DFT results

Crystal & Symmetry & Case & Theory & Remark & Result \\
\hline
Au$_{5}$Cu$_{3}$ & I4mm, #107 & - & PBEsol & doubtful & G$_{VRH}$ 30.64 GPa; isotropic Young's modulus in the Voigt–Reuss–Hill (VRH) scheme 86.75 GPa; Voigt-Reuss-Hill Poisson ratio ν$_{VRH}$ 0.416; polycrystalline P-wave velocity 3.610 km/s; v$_{t}$ (polycrystal) 1.372 km/s; θ$_{D}$ from elastic constants 187.9 K \\
CdLa$_{5}$S$_{8}$ & I-4, #82 & - & PET-OMat-S (machine-learned potential) & - & G$_{VRH}$ 25.01 GPa; isotropic Young's modulus in the Voigt–Reuss–Hill (VRH) scheme 66.00 GPa; elastic modulus C$_{11}$ 104.7 GPa; elastic modulus C$_{12}$ 29.87 GPa; elastic modulus C$_{13}$ 40.83 GPa; elastic modulus C$_{33}$ 118.8 GPa \\
Mg$_{6}$PbO$_{8}$ & Fm-3m, #225 & - & PBEsol & - & G$_{VRH}$ 85.74 GPa; isotropic Young's modulus in the Voigt–Reuss–Hill (VRH) scheme 209.9 GPa; elastic modulus C$_{11}$ 208.1 GPa; elastic modulus C$_{12}$ 86.34 GPa; elastic modulus C$_{44}$ 107.8 GPa \\
ZnY$_{2}$Pd$_{3}$ & P4/mmm, #123 & - & PET-OMat-S (machine-learned potential) & - & G$_{VRH}$ 30.24 GPa; isotropic Young's modulus in the Voigt–Reuss–Hill (VRH) scheme 81.95 GPa; elastic modulus C$_{11}$ 123.8 GPa; elastic modulus C$_{12}$ 74.99 GPa; elastic modulus C$_{13}$ 80.31 GPa; elastic modulus C$_{33}$ 129.8 GPa \\
ordered Sr$_{0.8}$Ca$_{0.2}$O & I4/m, #87 & - & r2SCAN & - & G$_{VRH}$ 63.19 GPa; isotropic Young's modulus in the Voigt–Reuss–Hill (VRH) scheme 155.7 GPa; elastic modulus C$_{11}$ 187.7 GPa; elastic modulus C$_{12}$ 54.60 GPa; elastic modulus C$_{13}$ 49.36 GPa \\
Hf$_{3}$TaP$_{4}$ & P3m1, #156 & - & PET-OMAD-S (machine-learned potential) & - & G$_{VRH}$ 81.03 GPa; isotropic Young's modulus in the Voigt–Reuss–Hill (VRH) scheme 208.1 GPa; elastic modulus C$_{11}$ 221.5 GPa; elastic modulus C$_{12}$ 111.4 GPa; elastic modulus C$_{13}$ 133.3 GPa; elastic modulus C$_{33}$ 253.7 GPa \\
Cs$_{2}$NiF$_{5}$ & P4/mmm, #123 & - & r2SCAN & - & G$_{VRH}$ 15.23 GPa; isotropic Young's modulus in the Voigt–Reuss–Hill (VRH) scheme 38.31 GPa; highest spin magnetic moment among all atomic sites 0.837 μB; Voigt-Reuss-Hill Poisson ratio ν$_{VRH}$ 0.258; polycrystalline P-wave velocity 3.342 km/s; v$_{t}$ (polycrystal) 1.909 km/s \\
MgNbOsAl & F-43m & - & N12 & - & G$_{VRH}$ 77.31 GPa; isotropic Young's modulus in the Voigt–Reuss–Hill (VRH) scheme 202.2 GPa; elastic modulus C$_{11}$ 233.9 GPa; elastic modulus C$_{12}$ 146.4 GPa; elastic modulus C$_{44}$ 113.1 GPa \\
ZrS2 & R-3m & - & r²SCAN+D3(BJ) & - & G$_{VRH}$ 19.93 GPa; isotropic Young's modulus in the Voigt–Reuss–Hill (VRH) scheme 50.78 GPa; elastic modulus C$_{11}$ 140.3 GPa; elastic modulus C$_{12}$ 28.65 GPa; elastic modulus C$_{13}$ 10.35 GPa \\
Mg6S5Se & C2/m & - & MACE-MPA-0 (machine-learned potential) & - & G$_{VRH}$ 47.86 GPa; isotropic Young's modulus in the Voigt–Reuss–Hill (VRH) scheme 117.7 GPa; Voigt-Reuss-Hill Poisson ratio ν$_{VRH}$ 0.230; polycrystalline P-wave velocity 6.830 km/s; v$_{t}$ (polycrystal) 4.047 km/s; θ$_{D}$ from elastic constants 507.0 K \\
K$_{2}$In$_{2}$IBr$_{5}$ & P1, #1 & - & PBEsol & - & G$_{VRH}$ 5.14 GPa; isotropic Young's modulus in the Voigt–Reuss–Hill (VRH) scheme 13.93 GPa; Voigt-Reuss-Hill Poisson ratio ν$_{VRH}$ 0.354; polycrystalline P-wave velocity 2.447 km/s; v$_{t}$ (polycrystal) 1.162 km/s \\
CoNiCu$_{3}$ & Fmm2, #42 & Fmm2 ordering & EAM (force field) & - & G$_{VRH}$ 59.83 GPa; isotropic Young's modulus in the Voigt–Reuss–Hill (VRH) scheme 156.6 GPa; maximum zone-centre vibrational frequency of the computational cell 289.0 cm-1; energy per atom referenced to the I4mm atomic arrangement 0.023 meV per atom; Voigt-Reuss-Hill Poisson ratio ν$_{VRH}$ 0.308; polycrystalline P-wave velocity 4.930 km/s \\
ZnY2GeN4 & I-42m & - & SevenNet-0 (machine-learned potential) & - & G$_{VRH}$ 32.34 GPa; isotropic Young's modulus in the Voigt–Reuss–Hill (VRH) scheme 88.49 GPa; elastic modulus C$_{11}$ 159.2 GPa; elastic modulus C$_{12}$ 96.56 GPa; elastic modulus C$_{13}$ 97.10 GPa; elastic modulus C$_{33}$ 120.1 GPa \\
Cd$_{2}$Zn$_{3}$S$_{3}$Te$_{2}$ & R3m, #160 & - & MACE-MPA-0 (machine-learned potential) & - & G$_{VRH}$ 18.72 GPa; isotropic Young's modulus in the Voigt–Reuss–Hill (VRH) scheme 49.53 GPa; elastic modulus C$_{11}$ 70.96 GPa; elastic modulus C$_{12}$ 37.26 GPa; elastic modulus C$_{13}$ 27.68 GPa; elastic modulus C$_{33}$ 93.56 GPa \\
Cd$_{3}$Hg$_{2}$Se$_{4}$Te & R3m, #160 & - & r2SCAN & - & G$_{VRH}$ 14.10 GPa; isotropic Young's modulus in the Voigt–Reuss–Hill (VRH) scheme 38.52 GPa; elastic modulus C$_{11}$ 71.55 GPa; elastic modulus C$_{12}$ 38.59 GPa; elastic modulus C$_{13}$ 33.94 GPa; elastic modulus C$_{33}$ 76.47 GPa \\
Cr$_{3}$FeCo$_{4}$ & I4/mmm, #139 & - & MEAM (force field) & - & G$_{VRH}$ 49.42 GPa; isotropic Young's modulus in the Voigt–Reuss–Hill (VRH) scheme 137.1 GPa; Voigt-Reuss-Hill Poisson ratio ν$_{VRH}$ 0.387; polycrystalline P-wave velocity 5.719 km/s; v$_{t}$ (polycrystal) 2.456 km/s; θ$_{D}$ from elastic constants 367.8 K \\
Sc3CoZn2 & P4/mmm & - & PET-OMat-S (machine-learned potential) & - & G$_{VRH}$ 37.23 GPa; isotropic Young's modulus in the Voigt–Reuss–Hill (VRH) scheme 97.08 GPa; elastic modulus C$_{11}$ 120.8 GPa; elastic modulus C$_{12}$ 57.67 GPa; elastic modulus C$_{13}$ 69.91 GPa; elastic modulus C$_{33}$ 105.0 GPa \\
AuSbO$_{2}$ & R-3m, #166 & - & AM05 & - & G$_{VRH}$ 16.17 GPa; isotropic Young's modulus in the Voigt–Reuss–Hill (VRH) scheme 46.09 GPa; elastic modulus C$_{11}$ 120.9 GPa; elastic modulus C$_{12}$ 69.99 GPa; elastic modulus C$_{13}$ 101.6 GPa; elastic modulus C$_{33}$ 207.1 GPa \\
CoAu$_{3}$ & Pm-3m, #221 & - & PET-OMat-S (machine-learned potential) & not the ground state & G$_{VRH}$ 20.49 GPa; isotropic Young's modulus in the Voigt–Reuss–Hill (VRH) scheme 58.48 GPa; elastic modulus C$_{11}$ 147.7 GPa; elastic modulus C$_{12}$ 125.8 GPa; elastic modulus C$_{44}$ 31.12 GPa; Voigt-Reuss-Hill Poisson ratio ν$_{VRH}$ 0.427 \\
Pb$_{3}$Sn$_{2}$CdS$_{6}$ & C2/m, #12 & - & PBEsol & - & G$_{VRH}$ 28.29 GPa; isotropic Young's modulus in the Voigt–Reuss–Hill (VRH) scheme 73.38 GPa; Voigt-Reuss-Hill Poisson ratio ν$_{VRH}$ 0.297; polycrystalline P-wave velocity 3.824 km/s; v$_{t}$ (polycrystal) 2.055 km/s; θ$_{D}$ from elastic constants 236.7 K \\
IrRu$_{7}$ & Fm-3m, #225 & - & MACE-MPA-0 (machine-learned potential) & - & G$_{VRH}$ 228.6 GPa; isotropic Young's modulus in the Voigt–Reuss–Hill (VRH) scheme 560.4 GPa; elastic modulus C$_{11}$ 563.2 GPa; elastic modulus C$_{12}$ 229.2 GPa; elastic modulus C$_{44}$ 282.2 GPa; Voigt-Reuss-Hill Poisson ratio ν$_{VRH}$ 0.226 \\
Cr$_{2}$PtCu & P4/mmm, #123 & - & PET-OMat-S (machine-learned potential) & - & G$_{VRH}$ 98.18 GPa; isotropic Young's modulus in the Voigt–Reuss–Hill (VRH) scheme 258.9 GPa; Voigt-Reuss-Hill Poisson ratio ν$_{VRH}$ 0.319; polycrystalline P-wave velocity 5.567 km/s; v$_{t}$ (polycrystal) 2.873 km/s; θ$_{D}$ from elastic constants 410.9 K \\
Co$_{4}$NiCu$_{5}$ & Cm, #8 & - & EAM (force field) & - & G$_{VRH}$ 61.40 GPa; isotropic Young's modulus in the Voigt–Reuss–Hill (VRH) scheme 160.1 GPa; Voigt-Reuss-Hill Poisson ratio ν$_{VRH}$ 0.303; polycrystalline P-wave velocity 4.961 km/s; v$_{t}$ (polycrystal) 2.635 km/s; θ$_{D}$ from elastic constants 388.4 K \\
Fe$_{3}$RhSi$_{4}$ & R3, #146 & - & HSE06 & doubtful & G$_{VRH}$ 105.4 GPa; isotropic Young's modulus in the Voigt–Reuss–Hill (VRH) scheme 262.4 GPa; elastic modulus C$_{11}$ 309.1 GPa; elastic modulus C$_{12}$ 96.54 GPa; elastic modulus C$_{13}$ 99.69 GPa; elastic modulus C$_{33}$ 332.6 GPa \\